When the complex formed by a missing N atom and Si-site Ge in β-silicon nitride (charge +1, on the N site with 3 Si at 1.73 to 1.74 Å, atom: N with 2 Si at 1.71 to 1.74 Å and 1 Ge at 1.89 Å, 1.9 Å from the defect) is calculated with DFT-r2SCAN (remark: the vacancy's electrons may be shared out unevenly), the ground-state q_Bader(N) is -2.09 e and the change in N Bader charge relative to the perfect crystal is 0.24 e.
We ran PBEsol on HSE06 geometries on the complex formed by an interstitial H atom and a missing Si atom in quartz (silicon dioxide) in P3221 (charge 0, spin 1/2, about C1 symmetry, nucleus: Si with 4 O at 1.61 to 1.62 Å, 3.11 Å from the atom with the most spin) and found that its local spin population from Voronoi analysis is 0.000 electrons.
When an In atom (bonded to 6 O at 2.12 to 2.28 Å) in amorphous-phase InGaZnO4 (melt-quench model no. 5, without defects) is calculated with DFT-r2SCAN (remark: such values missed their lab check, which had only other elements; a learned potential made the glass), the indium-115 quadrupolar coupling C_Q is 145 MHz and the EFG tensor asymmetry is 0.17.
When randomly placed Ni vacancies in Al3Ni in Pnma (6.2 per 100 lattice sites, or 25% of the Ni sites) is calculated with DFT-PBEsol, the crystallographic density Dx is 3.67 g/cm^3 and the relative volume difference from the pristine crystal with the same number of sites (uncertain by 0.5 percentage points or more) is -1.9 %.
When the gas-phase reaction Al(NHtBu)3 → Al(NH2)(NHtBu)2 + Me2C=CH2 is calculated with transition-state theory on ωB97M(2)//PBE0-D3(BJ) (remark: not checked against measurements), the lg(k∞/s⁻¹) at T = 200 °C is -17.5, the lg(k∞/s⁻¹) at T = 300 °C is -12.0 and the lg(k∞/s⁻¹) at T = 400 °C is -8.2.
We ran r2SCAN + SOC on La2CuGe6 in Amm2 (at the r2SCAN equilibrium geometry, lattice constants ordered b < a < c) and found that its Sharvin conductance per unit area through the (001) plane is 0.180 ×10¹⁵ S/m², its Sharvin conductance per unit area through the (100) plane is 0.325 ×10¹⁵ S/m², its Sharvin conductance per unit area through the (010) plane is 0.357 ×10¹⁵ S/m², its Sharvin conductance per unit area through the (110) plane is 0.321 ×10¹⁵ S/m², its Sharvin conductance per unit area through the (101) plane is 0.322 ×10¹⁵ S/m² and its Sharvin conductance per unit area through the (011) plane is 0.353 ×10¹⁵ S/m².
When tetrakis(dimethylamido)hafnium adsorbed on a full inhibitor layer of butylamine (bound by BuNH2 + OH* → C4H10N* + H2O; 4.2 per nm²) on amorphous HfO2 with 6.7 OH per nm² (1.19 nm² cell) is calculated with transition-state theory on r2SCAN+rVV10 (remark: not checked against measurements; one patch of a glass that a learned potential made; with estimated vibrations), the log10 k_des (k_des in s⁻¹) for desorption of the intact molecule at 150 °C is 11.6.
When the aqueous-phase hydrolysis of the Si-O linkage by H3O⁺ in the Si(OH)2F-OSiH3 cluster representing SiO2 (1 further explicit water, etchant at 1 mol/L, associative path) is calculated with DLPNO-CCSD(T)/CBS//B3LYP-D4 plus ωB97M-V/SMD solvation (remark: this method missed its lab check; in ωB97M-V/SMD it lies below a neighboring minimum, so is no barrier from that side; with so few waters the separated reactants lie too high, so the etchant seems too reactive), the G(TS1) − G(separated reactants) for Si–O bond formation with H transfer at 25 °C is 76.2 kJ mol⁻¹.
When a single platinum atom substituted into the tungsten lattice 4.4 Å beneath the (110) face is calculated with BEEF-vdW on rescaled rev-vdW-DF2 geometries (remark: the same calculation in rev-vdW-DF2 missed its lab check on pure metals), the substitution energy of Pt for W relative to bulk Pt and bulk W is 0.95 eV.
When thermal ALD of Mo on Mo(110) from MoBr4, then CH3OH (doses: 10 Pa for 2 s then 100 Pa for 10 s, with 5 s purges) is calculated with a mean-field microkinetic model on rev-vdW-DF2 (worse than guessing on published processes) (remark: this model missed its lab check; no growth of Mo; that may be false, as this functional puts deposition too far uphill), the net number of Mo atoms deposited per unit area per cycle at 200 °C is 0.00 atoms/nm² and the net number of Mo atoms deposited per unit area per cycle at 300 °C is 0.00 atoms/nm².
When interstitial H in beta-Ga2O3 in C2/m (charge +1, atom: O with 1 H at 1.07 Å, 3 Ga at 1.93 to 2.12 Å and 1 O at 2.46 Å, 1.1 Å from the defect) is calculated with r2SCAN ΔSCF (remark: such values missed their lab check; r2SCAN's shift here is over 25% off that measured for like bonds), the O 1s BE shift referenced to the same crystallographic site in the pristine host is 2.01 eV, the O 1s XPS chemical shift vs. the mean of all oxygen sites in the defect-free crystal is 2.13 eV, the initial-state term of ΔEB(O 1s) (defective minus perfect crystal, same site) is 1.89 eV and the final-state contribution to the O 1s core-level shift relative to the same site in the perfect crystal is 0.12 eV.
When gaseous BHF2 (partial pressure 10 Pa in 100 Pa of N2) is calculated with unimolecular rate theory on CCSD(T)//PBE0-D3(BJ) (remark: the same calculation in ωB97M-V missed its lab check on main-group rates), the log10 of the summed rate of all one-step unimolecular decomposition pathways in s⁻¹ at 100 °C is -47.7, the log10 of the summed rate of all one-step unimolecular decomposition pathways in s⁻¹ at 200 °C is -35.1, the log10 of the summed rate of all one-step unimolecular decomposition pathways in s⁻¹ at 300 °C is -27.0 and the log10 of the summed rate of all one-step unimolecular decomposition pathways in s⁻¹ at 400 °C is -21.2.